DFT results

Within r2SCAN, Pd_In in tetragonal cadmium indium oxide (I4_1/amd) (1 in 8) is found to have an a-axis length of 6.509 Å, a c of 9.104 Å, a mean distance between the dopant and its 6 nearest neighbours of 2.114 Å and a volumetric strain based on volume per atom of -0.945 %.
The (110) surface of orthorhombic CrAl (Imma) (6.1 Å film) was studied in PBEsol (remark: doubtful), where its vacuum work function equals 4.23 eV.